Relaxed structures from a DFT study of gaseous SbMe2(NiPr2); name: (diisopropylamido)dimethylantimony

They can include metastable forms and fragments. An ion may have rearranged or come apart. Learned potentials proposed many of the starting structures.

The neutral form of SbMe2(NiPr2) (8 C, 20 H, 1 N and 1 Sb atoms, singlet), relaxed in ωB97X-D3(BJ):
30
pbc="F F F"
Sb 0.049 1.355 1.494
C 0.155 -0.236 2.928
H -0.581 -1.023 2.707
H -0.052 0.169 3.93
H 1.163 -0.674 2.929
C -2.073 1.564 1.658
H -2.321 2.01 2.634
H -2.44 2.229 0.863
H -2.579 0.592 1.576
C 0.994 1.861 -1.813
C 1.106 0.471 -1.178
C 2.51 0.237 -0.606
N 0.045 0.255 -0.193
C -0.747 -0.967 -0.298
C -1.644 -0.955 -1.542
C 0.091 -2.25 -0.22
H 0 1.996 -2.266
H 1.761 2.01 -2.59
H 1.132 2.648 -1.053
H 0.952 -0.265 -1.984
H 2.592 -0.767 -0.163
H 3.283 0.337 -1.385
H 2.735 0.977 0.182
H -1.422 -0.977 0.574
H -2.283 -0.059 -1.54
H -1.048 -0.945 -2.468
H -2.29 -1.848 -1.573
H -0.557 -3.142 -0.225
H 0.693 -2.267 0.701
H 0.777 -2.337 -1.079

The cation of SbMe2(NiPr2) (8 C, 20 H, 1 N and 1 Sb atoms, charge +1, doublet), relaxed in ωB97X-D3(BJ):
30
pbc="F F F"
Sb 0.769 1.237 1.581
C 1.396 -0.532 2.575
H 0.602 -1.287 2.637
H 1.679 -0.238 3.598
H 2.285 -0.953 2.085
C -1.191 1.303 2.395
H -1.102 1.735 3.404
H -1.833 1.966 1.798
H -1.647 0.308 2.481
C -0.033 2.008 -1.71
C 0.52 0.595 -1.478
C 2.05 0.545 -1.573
N 0.107 0.133 -0.159
C -0.736 -1.05 -0.048
C -2.087 -0.81 -0.738
C 0.004 -2.282 -0.59
H -1.129 2.03 -1.62
H 0.235 2.331 -2.727
H 0.401 2.732 -1.003
H 0.093 -0.084 -2.229
H 2.432 -0.469 -1.384
H 2.353 0.843 -2.588
H 2.522 1.245 -0.864
H -0.918 -1.202 1.024
H -2.59 0.078 -0.33
H -1.98 -0.693 -1.826
H -2.731 -1.682 -0.554
H -0.618 -3.17 -0.406
H 0.967 -2.426 -0.078
H 0.182 -2.213 -1.674

The anion of SbMe2(NiPr2) (8 C, 20 H, 1 N and 1 Sb atoms, charge -1, doublet), relaxed in ωB97X-D3(BJ):
30
pbc="F F F"
Sb 0.383 0.435 1.842
C -0.229 -0.671 3.705
H -1.042 -1.385 3.484
H -0.586 0.035 4.477
H 0.631 -1.234 4.106
C -1.627 1.233 1.796
H -1.886 1.671 2.774
H -1.695 2 1.012
H -2.344 0.432 1.555
C 0.73 2.439 -1.009
C 0.899 0.947 -1.316
C 2.377 0.533 -1.151
N -0.06 0.182 -0.537
C -0.112 -1.228 -0.878
C -1.31 -1.865 -0.166
C -0.235 -1.504 -2.388
H -0.318 2.737 -1.175
H 1.383 3.058 -1.651
H 0.981 2.656 0.043
H 0.668 0.84 -2.4
H 2.521 -0.534 -1.389
H 3.035 1.12 -1.818
H 2.708 0.689 -0.111
H 0.795 -1.787 -0.53
H -1.229 -1.73 0.924
H -2.243 -1.381 -0.501
H -1.373 -2.949 -0.373
H -0.413 -2.579 -2.569
H 0.673 -1.222 -2.945
H -1.083 -0.935 -2.809

The neutral form of SbMe(NiPr2) (7 C, 17 H, 1 N and 1 Sb atoms, doublet), relaxed in ωB97X-D3(BJ):
26
pbc="F F F"
Sb -1.585 1.777 0.024
C -0.365 3.088 -1.16
H -0.299 2.771 -2.211
H 0.647 3.169 -0.738
H -0.837 4.082 -1.131
C -1.93 -1.465 0.882
C -0.533 -0.851 1.037
C -0.281 -0.393 2.477
N -0.291 0.234 0.079
C 0.763 0.023 -0.913
C 0.458 -1.153 -1.849
C 2.146 -0.107 -0.264
H -2.095 -1.798 -0.154
H -2.057 -2.329 1.554
H -2.715 -0.733 1.132
H 0.195 -1.648 0.815
H 0.738 0.009 2.581
H -0.406 -1.226 3.188
H -0.988 0.405 2.759
H 0.789 0.927 -1.536
H 0.433 -2.112 -1.305
H 1.228 -1.238 -2.633
H -0.52 -1.012 -2.336
H 2.215 -1.005 0.372
H 2.359 0.772 0.363
H 2.931 -0.186 -1.033

The cation of SbMe(NiPr2) (7 C, 17 H, 1 N and 1 Sb atoms, charge +1, singlet), relaxed in ωB97X-D3(BJ):
26
pbc="F F F"
Sb -0.469 0.869 2.079
C 0.835 2.526 1.977
H 0.563 3.189 1.142
H 1.878 2.197 1.855
H 0.742 3.083 2.921
C -2.38 -0.893 -0.066
C -0.877 -1.162 -0.002
C -0.524 -2.302 0.953
N -0.129 0.081 0.354
C 0.817 0.601 -0.664
C 0.077 1.011 -1.938
C 1.945 -0.4 -0.921
H -2.607 -0.06 -0.748
H -2.91 -1.787 -0.426
H -2.786 -0.653 0.932
H -0.536 -1.439 -1.008
H 0.563 -2.466 0.991
H -1.002 -3.236 0.621
H -0.887 -2.095 1.974
H 1.265 1.505 -0.233
H -0.376 0.15 -2.452
H 0.788 1.474 -2.638
H -0.715 1.744 -1.72
H 1.58 -1.328 -1.387
H 2.467 -0.659 0.013
H 2.677 0.047 -1.61

The anion of SbMe(NiPr2) (7 C, 17 H, 1 N and 1 Sb atoms, charge -1, singlet), relaxed in ωB97X-D3(BJ):
26
pbc="F F F"
Sb -1.988 1.228 -0.911
C -2.23 -0.582 -2.144
H -2.33 -1.497 -1.537
H -1.4 -0.714 -2.856
H -3.159 -0.454 -2.73
C -0.913 -1.42 1.148
C -0.151 -0.086 1.23
C -0.666 0.745 2.413
N -0.189 0.684 -0.005
C 1.037 0.712 -0.783
C 1.537 -0.675 -1.231
C 2.163 1.492 -0.079
H -0.517 -2.048 0.335
H -0.842 -1.985 2.096
H -1.975 -1.218 0.934
H 0.906 -0.333 1.45
H -0.06 1.659 2.526
H -0.634 0.176 3.36
H -1.707 1.049 2.216
H 0.786 1.273 -1.699
H 1.838 -1.296 -0.369
H 2.413 -0.587 -1.899
H 0.739 -1.206 -1.772
H 2.467 1.006 0.865
H 1.813 2.509 0.16
H 3.062 1.569 -0.717
